Cs2TiBr5I (space group No. 107), neutral titanium vacancy (V_Ti), 36-atom supercell | evGW@r²SCAN | theoretical maximum bandgap in the neighbourhood of the Fermi energy 4.159 eV | theoretical energy of the lowest unoccupied state relative to the highest occupied state 4.159 eV
Mg3La4 (space group No. 65), neutral magnesium vacancy (V_Mg) (site 2 of 2), 28-atom simulation cell, Mg-rich chemical potentials | HSE06 (remark: doubtful: it includes the strain energy of another functional's geometry) | formation energy 0.88 eV
NbPd2 (space group No. 139), (100)-oriented surface, 10.0 Å thick film | r²SCAN | E_surf 2.52 J/m2
SrLa2Cu6, (10-10)-cut slab, ~13 Å thick ({11-20} of the parent hexagonal lattice) | HISS | work function Φ 3.17 eV
PrCoGe3 (space group I4mm) | EV93 | magnetic moment 0.45 μB/atom
IrCo2Ni (space group P-6m2), (11-20) surface, 5.2 Å film | LDA | work function Φ 4.76 eV
Mg2RuGa (space group P63/mmc), (10-10) surface, 11.2 Å film | r²SCAN-L | electronic density of states near the Fermi level (within about 0.2 eV) 0.649 states/eV per atom
CsLiSeO4 (space group F-43m), neutral Se vacancy, 56-atom cell, from the pure elements | HSE06 (remark: doubtful: it includes the strain energy of another functional's geometry) | formation energy 11.85 eV
MgZnSSe (space group No. 186), (10-10)-oriented surface, 6.9 Å thick film | r²SCAN | E_surf 0.55 J/m2
IrRh2In4 (space group R-3m), (10-11) surface, 7.7 Å film | SCAN+rVV10 (remark: doubtful: it includes the strain energy of another functional's geometry) | E_surf 1.54 J/m2
BaMgAu2Cd (space group No. 5) | r²SCAN | theoretical band-gap energy 0.00 eV
KAgCdSe2 (space group No. 2), lithium at the silver position (Li_Ag) (site 2 of 2), 1 out of 6 | HSE06 | theoretical maximum bandgap in the neighbourhood of the Fermi energy 2.489 eV | theoretical energy of the lowest unoccupied state relative to the highest occupied state 2.489 eV
Co7Pd2Ni5 (space group No. 156), gold at the palladium position (Au_Pd) (next to 6 Ni and 6 Pd), doped with 16.7% gold | GGA-PBEsol | electronic density of states near the Fermi level (within about 0.4 eV) 1.218 states/eV per atom | spin polarization near the Fermi level -60.90 % | net spin magnetization integrated over the cell 45.06 Bohr magnetons | maximum local spin moment 1.781 Bohr magnetons
Mg2SiO4 (space group Cmc21), Sn substituting for Mg (4-fold site), 1 in 20 | MACE-MPA-0 (machine-learned potential) | substitutional energy 5.46 eV
Na3ScF6 (space group P21/c), (001) surface, 8.1 Å film | LDA | E_vac − E_VBM 7.57 eV
NiCu2Al (space group No. 160) | GGA-PBEsol | lowest optical-branch frequency at the BZ center (negative for an imaginary mode) 95.97 cm-1
Au3Te6BrCl2 (space group P1) | PBEsol+D3(BJ) | theoretical band-gap energy 0.00 eV
GaTaO4 (space group No. 30), (110)-oriented surface, 8.5 Å thick film | LAK | E_vac − E_VBM 8.69 eV
Cu2HgPbS3Se (space group No. 8) | LDA | electronic density of states near the Fermi level (within about 0.4 eV) 0.387 states/eV per atom
BaMgO2 (space group No. 62), (001)-oriented surface, 6.0 Å thick film | HISS+SOC | E_vac − E_VBM 6.20 eV
Pb2HgS2I2 (space group No. 12), (010)-oriented surface, 11.1 Å thick film | GGA-PBEsol | electron affinity χ 3.64 eV
Ba3As2S8 (space group P-3m1) | PBEsol+D3(BJ) | enthalpy of formation -1.33 eV atom⁻¹
HfTiSi4 (space group No. 51), neutral silicon vacancy (V_Si) (site 1 of 4), 48-atom supercell | r²SCAN+D3(BJ)-ATM | electronic density of states near the Fermi level (within about 0.4 eV) 0.236 states/eV per atom
CoPtZn2 (space group No. 225), gallium at the zinc position (Ga_Zn), 1 out of 16 | LDA (remark: doubtful: it includes the strain energy of another functional's geometry) | substitutional energy -0.52 eV